Simulation summary

We ran HSE06 hybrid DFT on Br₈Ca₃Ge [R3̄m, no. 166] and found that its calculated electronic band gap of a single layer is 4.25 eV.

We ran HSE06 hybrid DFT on Br₂ClY [C2/m, no. 12] and found that its calculated electronic band gap of a single layer is 5.42 eV.

We ran HSE06 hybrid DFT on Cl₇FMn₃ [Cm, no. 8] and found that its calculated electronic band gap of a single layer is 1.16 eV.

When S4At2O15 [P1] is calculated with HSE06 hybrid DFT, the calculated electronic band gap of a single layer is 3.80 eV.